DFT results

According to r2SCAN, CaFe2AsN [Cmcm, no. 63] has a modulus of the nitrogen nuclear quadrupole coupling e²Qq/h of 0.768 MHz and a highest-frequency N NQR line of 0.583 MHz.
According to r2SCAN, KLiPbF6 [P-31c, no. 163] has a conduction-band density-of-states effective mass of 1.2 m0, an effective density of states in the conduction band at 300 K of 3.4e+19 per cm³, an energy separation to the next conduction band of 0.11 eV, an effective mass of holes of 23 m0, a hole DOS effective mass of 45 m0 and an effective density of states for holes at T = 300 K of 7.5e+21 per cm³.
According to r2SCAN shifted to the HSE06 gap, La(SO4)Cl [P21/c, no. 14] has a n∞ of 1.74, an electronic contribution to the dielectric constant of 3.03, a 589 nm refractive index of 1.76, a static electronic birefringence of 0.024, a birefringence at a wavelength of 589 nm of 0.026 and an Abbe's number of 58.
At the r2SCAN level, HfZrMoNi [F-43m, no. 216] shows an unscreened free-electron (Drude) plasma energy of 3.61 eV, a ħω of the lowest plasmon of 11.13 eV, a Q_LSP (−ε′/ε″) at 633 nm of 0.24, a solar energy absorption of an opaque layer of 37 %, a luminous transmittance of a 10 nm thick film of 23 % and an interband ε2 averaged over 800–2500 nm of 65.
According to r2SCAN, SrRhCuAs2 [I-4m2, no. 119] has a Rh 4d orbital occupancy per atom of 8.4, a band center ε_4d − EF of occupied Rh states of -2.69 eV, a Cu 3d orbital occupancy per atom of 9.7, a band center ε_3d − EF of occupied Cu states of -3.26 eV, an As 4s orbital occupancy per atom of 1.7 and a band center ε_4s − EF of occupied As states of -11.58 eV.
According to r2SCAN, Sr2Ni3RhSb4 [P-4m2, no. 115] has an ε″ (interband, 0.5 eV) of 51, an ε″ (interband, 0.75 eV) of 43, an ε″ (interband, 1 eV) of 27, an ε″ (interband, 1.25 eV) of 20, an ε″ (interband, 1.5 eV) of 13 and an ε″ (interband, 2 eV) of 10.
At the r2SCAN level, Ta6Cr5Ru [Immm] shows a Ta 5d orbital occupancy per atom of 3.9, a band center ε_5d − EF of occupied Ta states of -2.35 eV, a Cr 3d orbital occupancy per atom of 5.2, a band center ε_3d − EF of occupied Cr states of -1.56 eV, a Ru 4d orbital occupancy per atom of 7.3 and a band center ε_4d − EF of occupied Ru states of -3.20 eV.
At the r2SCAN+rVV10 level, C10H12Br2O2 [P-1, no. 2] shows a convex hull distance ΔE_hull of 207 meV/atom, a cohesive energy per atom of 4.56 eV per atom and a calculated density of 2.04 g/cm3.
At the HSE06 level, Na2YMoF8 [P2/m, no. 10] shows a largest magnitude of the magnetisation integrated over one Mo-centred atomic sphere of 1.74 μ_B.
At the r2SCAN level, SrLa2Au [P4mm, no. 99] shows a bulk modulus of 26 GPa.
According to r2SCAN, Ta3NbGa2C2 [P3m1, no. 156] has a ⟨q_Bader⟩(Ta) of 1.35 e, a ⟨q_Bader⟩(Nb) of 1.26 e, a ⟨q_Bader⟩(Ga) of -0.68 e and a ⟨q_Bader⟩(C) of -1.97 e.
According to r2SCAN, Y2Ni2Sn [P4/mbm, no. 127] has a small-sphere absorption in water over the 400–700 nm range of 17 μm²/μm³ and a small-sphere absorption in water over the 700–1350 nm range of 5.3 μm²/μm³.
At the r2SCAN level, SrGaOsO6 [P312, no. 149] shows a Ga 4s orbital occupancy per atom of 0.5, a gallium 4s band centre (filled states only, valence band top at zero) of -6.50 eV, a Ga 4p orbital occupancy per atom of 0.6, a gallium 4p band centre (filled states only, valence band top at zero) of -5.15 eV, an Os 5d orbital occupancy per atom of 4.8 and an osmium 5d band centre (filled states only, valence band top at zero) of -6.24 eV.
According to r2SCAN, CaYRhAg [P4mm, no. 99] has a cell volume per atom of 22 Å^3/atom.
According to r2SCAN+rVV10, Bi2S6O21 [P-1, no. 2] has an O 2p orbital occupancy per atom of 4.8 and an oxygen 2p band centre (filled states only, valence band top at zero) of -3.01 eV.
According to r2SCAN, beta-WSi2 has a me* of 0.40 m0.